Calculations on a (0001)-oriented Au2Ta2TiC2 surface (space group R-3m) with DFT (r2SCAN) (remark: on (0001), next to Au) yield a r²SCAN barrier height Eb for dissociative chemisorption of gaseous H2O of 1.08 eV, a ΔE‡_diss(H2O*, r²SCAN) of 1.40 eV, a r2SCAN transition-state energy for H2O dissociation of 1.08 eV and a H2O dissociated-state energy with the fragments next to each other (r2SCAN meta-GGA) of 0.48 eV.
With PBEsol, harmonic, we obtain for Pu2C3-type La2C3 a minimum PBEsol ω_opt at Γ (< 0 if imaginary) of -78 cm⁻¹, an ω_max(Γ) (PBEsol, no NAC) of 1445 cm⁻¹, a lowest phonon frequency at cell-doubling q-points (PBEsol, negative if imaginary) of -117 cm⁻¹, a largest imaginary phonon frequency from PBEsol (shown as negative, 0 if none) of -117 cm⁻¹ and a maximum phonon frequency (PBEsol) of 1445 cm⁻¹.
With DFT (r2SCAN), we obtain for a (112)-oriented Mn2BaAsN surface (space group Cmcm) (remark: on (112), N next to Mn, H to Ba, Mn and N) a ΔE‡_diss(NH3*, r²SCAN) of 0.56 eV and a r2SCAN transition-state energy for NH3 dissociation of -0.08 eV.
Calculations on ZnH(OH) (space group P21) with r²SCAN+rVV10 yield a bulk elastic modulus of 26 GPa.
Calculations on Zr3Te7 (space group Pmmn) with r²SCAN+rVV10 yield a magnetic moment of 0.00 μ_B/atom.
Calculations on H at an interstitial site (H_i) in WHf2B6 (space group R-3m) with DFT (r2SCAN) yield an E_bind (single H interstitial) of -2.32 eV, a relaxation volume Ω_rel of an interstitial hydrogen atom of 4.7 Å³ and a net spin moment change of the simulation cell after inserting one hydrogen atom of 0.00 μB.
With r²SCAN, against HSE06's band edges, we obtain for H at an interstitial site (H_i) in TiCu3LiTe4 (space group P-43m) a defect donor level below the conduction band edge of 1.09 eV, an acceptor ionization energy of 1.03 eV and a depth of the defect's deepest level from the nearer band edge of 0.73 eV.
With DFT (r2SCAN), we obtain for Nb2CrBC2 (space group Cmcm) a ΔHf of -0.57 eV/atom.